We ran r2SCAN+rVV10 on a freestanding (100)-oriented HfO2 thin film 6 cation layers thick, cut from the ferroelectric orthorhombic Pca2_1 phase (polar axis c, 1×2 cell, bare, doped with 2 Sm for Hf and 1 O vacancy per 51 Å² cell, dopants in the middle layers) (remark: not checked against measurements; the doped film is only metastable) and found that its mean effective coordination number of Sm is 5.8, its mean bond length of Sm is 2.296 Å, its mean Bader charge of Sm is 2.10 e, its shortest distance from Sm to Sm is 3.55 Å, its shortest distance from Sm to O vacancy is 2.09 Å and its mean change in the bond vectors far from the dopants is 0.14 Å.